First-principles data

Task: estimate the MACE-MPA-0 (machine-learned potential) result for GeMg2Te4 in I-42m, no. 121.
Answer: formation energy -0.49 eV/atom

Q: What does r²SCAN give for HfNiP in P-6m2, no. 187 (-1.2% isotropic strain within the (0001) plane)?
A: The wavenumber of the lowest-lying optical phonon at the Brillouin zone centre (negative if imaginary) is 133.6 cm⁻¹.